DFT results

crystal; symmetry; method; effective mass of electrons [m_e]
rock-salt SrS; -; r²SCAN; 0.41
Cd2SiO4; Fddd, #70; r²SCAN; 0.32
YSnSbO6; P321, #150; r²SCAN; 0.38
defect chalcopyrite CdAl2Te4; -; r2SCAN+rVV10; 0.29
Tl2O; R-3m; r²SCAN; 0.17
BiGeAsO6; P312, #149; r²SCAN; 0.45
LiHfCoSn; F-43m; r2SCAN+rVV10; 1.96
LaInOI2; P4/nmm, #129; r²SCAN; 0.70